Calculated properties

An N atom (in AlClH2N; bonded to 2 H and Al; accepting an H bond from O) of the adsorbed product of the step O-AlCl2* + NH3 → O-AlCl(NH2)* + HCl (earlier: AlCl3 monomer binds at O-H and loses Cl as HCl) on α-cristobalite SiO2(101) with 4.9 single silanols per nm² (coverage 0.61 per nm²) was studied in r2SCAN ΔSCF on r2SCAN+rVV10 geometries (remark: not checked against measurements; the product may have lower forms), where its N 1s BE shift from N with 3 bonded H neighbors in NH₃ vapor equals -1.27 eV, its initial-state contribution to the N 1s core-level shift relative to N bonded to 3 H in gas-phase NH₃ equals 0.41 eV and its final-state effect on the N 1s core-electron binding energy shift from N bonded to 3 H in gaseous NH₃ equals -1.68 eV.

An N atom (in C12H30HfN3; bonded to 2 C and Hf; accepting an H bond from N; one of 3 alike) of the adsorbed product of the step N-H* + Hf(NEt2)4 → N-Hf(NEt2)3* + HNEt2 on β-Si₃N₄(0001) termination carrying 6.0 NH₂ + 6.0 NH per nm² (adsorbed at a surface density of 0.67 × 10¹⁴ per cm²) was studied in PBEsol ΔSCF on r2SCAN+rVV10 geometries (remark: not checked against measurements; the product may have lower forms), where its core-level N 1s binding-energy shift (relative to N bonded to 2 C and Hf in gaseous Hf(NEt2)4) equals -1.24 eV.